First-principles data

r2SCAN + SOC gives CrB-type VB (Cmcm) (remark: not checked against measurements) an areal ballistic conductance for transport normal to the (001) plane of 0.602 ×10¹⁵ S/m², an areal ballistic conductance for transport normal to the (100) plane of 0.469 ×10¹⁵ S/m², an areal ballistic conductance for transport normal to the (010) plane of 0.597 ×10¹⁵ S/m², an areal ballistic conductance for transport normal to the (110) plane of 0.488 ×10¹⁵ S/m², an areal ballistic conductance for transport normal to the (101) plane of 0.533 ×10¹⁵ S/m² and an areal ballistic conductance for transport normal to the (011) plane of 0.602 ×10¹⁵ S/m².

HSE06 on r2SCAN geometries (VASP) gives Zr_Si at the (4,4) quadruple Shockley stacking fault (4SSF) on (0001) in silicon carbide (P6_3mc, no. 186) (4H polytype, Zhdanov notation read towards the Si face, charge state 0) (remark: not checked against measurements) a segregation energy at the site closest to the fault plane (relative to the bulk cubic site, negative if bound) of 0.241 eV and an E_seg at the lowest-energy site near the fault (referenced to the cubic site in the bulk, negative means bound) of 0.012 eV.

ωB97X-D3(BJ) gives gaseous MgCp(SH) (name: (cyclopentadienyl)(sulfanyl)magnesium) a magnesium–carbon distance (centre to ligand) of 2.300 Å, a d(Mg–S) of 2.286 Å and a Cg–Mg–S angle (Cg = Cp ring centroid) of 179 deg.

hybrid DFT (HSE06) predicts that interstitial H in alpha-quartz SiO2 (P3221) (charge 0, spin 1/2, about C2 symmetry, nucleus: Si with 4 O at 1.61 Å, 3.62 Å from the atom with the most spin, mean of 2 alike) (remark: this charge is never the stable one; the isotropic part lacks core polarization) has an A_iso(²⁹Si) of -2.85 MHz and an anisotropic ²⁹Si hyperfine constant b (A∥ = a + 2b) of -0.43 MHz.

RPBE//rev-vdW-DF2 gives the reaction Ru(Me-amd)2* → Ru(Me-amd)* + Me-amd* on Ru(10-11) (Me-amd: N,N'-dimethylacetamidinate) (remark: a much lower path may exist; DFT didn't follow the whole path) an E_TS − E_IS, with the adsorbed reactant as initial state of 1.40 eV.

r2SCAN+rVV10 predicts that a 2-atom Cu cluster on Si(100)-(2×1), with one Cl on each dimer atom (lowest form found, unreacted with the surface) (remark: this method missed its lab check; an atom lies within the surface; rests on an intact structure that is metastable against reacting with the surface) has a per-atom dissociation energy of the supported cluster into isolated adatoms of 0.33 eV, an energy cost of splitting off one atom as an isolated adatom of 0.67 eV, a formation energy per atom relative to the bulk metal of 1.59 eV and a binding energy per atom relative to free atoms (positive = bound) of 2.55 eV.

RPBE on r2SCAN geometries gives solute Mn atoms in zirconium nitride (Fm-3m, no. 225) (chemical potentials bounded by the elemental phases or spontaneous vacancy formation, competing compounds not considered) (remark: not checked against measurements) an equilibrium activation energy for diffusion by the interstitial mechanism, relative to its most stable site (Zr-rich limit) of 4.50 eV and an equilibrium activation energy for diffusion by the interstitial mechanism, relative to its most stable site (N-rich limit) of 6.47 eV.

ωB97M-V//ωB97X-D3(BJ) gives gaseous Zr(NEt2)⁺ (triplet, rearranged, cation of: (diethylamido)zirconium) (remark: the singlet is spin-contaminated, so the true gap is probably about twice this) a triplet-to-singlet electronic energy change of 0.15 eV.

ωB97M-V//r2SCAN+rVV10 gives the etch step *Hf + *OH + HF(g) + NH3(g) → *Hf-F + H2O(g) + NH3(g) (HF turning OH into H2O, with NH3 as the proton's relay) on hydroxylated monoclinic HfO2(-111) with terminal OH, bridging OH and H2O densities of 2.3, 2.3 and 2.3 nm⁻², respectively (cell area 1.31 nm²) (remark: not checked against measurements; a higher saddle may lie on the way; the product is barely a minimum; the saddle covers only a later part of the step; the saddle covers only part of the step) an activation energy of the reverse reaction, measured from the adsorbed products of 0.05 eV.

hybrid DFT (HSE06) predicts that interstitial As (As_i) in β-silicon nitride (remark: a lower state may be missing; the host's gap may be too narrow; this method missed its lab check) has a transition level ε(+1/+2) measured from the VBM of 1.68 eV, a transition level ε(+1/+2) measured down from the CBM of 4.09 eV, a transition level ε(0/+1) measured from the VBM of 2.84 eV, a transition level ε(0/+1) measured down from the CBM of 2.92 eV, a transition level ε(−1/0) measured from the VBM of 3.20 eV and a transition level ε(−1/0) measured down from the CBM of 2.57 eV.

optB88-vdW//rev-vdW-DF2 predicts that the reaction BH* → B* + H* on Rh(111) precovered with 13.9 F per nm² (1.01 nm² cell) (remark: not checked against measurements; an adsorbed state may be short-lived; an adsorbed atom has sunk below the surface) has a ΔE_rxn (species adsorbed separately) of 1.63 eV.

RPBE gives near-interface oxygen vacancy in a-HfO2/a-In2O3 (6.5 Å into the amorphous In2O3 from interface 1, total charge 0, reaction: the O vacancy + H2 → 2 H on its cations) (remark: one path at one site in one model; more than one step, with one saddle converged; not checked against measurements) an energy of the transition state with respect to the neutral site plus free H2 of 1.68 eV.

r2SCAN-D4//ωB97X-D3(BJ) gives the gas-phase dissociative electron attachment e⁻ + InH3(PMe3) → InH2(PMe3) + H⁻ (remark: not checked against measurements) a thermodynamic threshold energy at 0 K of 2.32 eV.

ωB97M-V//r2SCAN+rVV10 gives benzene adsorbed on hydroxylated α-Al2O3(0001), with 15.3 bridging OH per nm² (coverage 0.73 per nm², intact) (remark: not checked against measurements) an E_ad (negative values indicate attraction to the surface) of -0.53 eV.

DFT (r2SCAN) predicts that a Zn atom (bonded to 4 O; 3.47 Å from the defect) at an O vacancy (charge +2; the missing O was bonded to 2 In, 1 Ga and 1 Zn; nearest metals In at 2.4 Å, In at 2.5 Å, Zn at 2.6 Å, Ga at 2.8 Å and Zn at 2.9 Å) in amorphous InGaZnO_x (In/Ga/Zn molar ratio 2/1/3) (remark: such values missed their lab check; a learned potential made the glass) has a ⁶⁷Zn quadrupolar coupling constant C_Q of -8.8 MHz and an EFG tensor asymmetry of 0.52.

DFT (PBEsol) predicts that interstitial F at the coincidence interface of Si-terminated CoSi2(111) with bcc Ta(110) (Γ = 1/1.22 atoms/nm², 5:8 interface supercell, twisted by 24.7°, Ta lattice strained 0.5% and -1.5%) (remark: not checked against measurements; an idealized interface, with no sites tried inside the Ta) has an E_seg at the most stable site, relative to a bulk CoSi2 interstitial site (negative = bound) of -2.19 eV.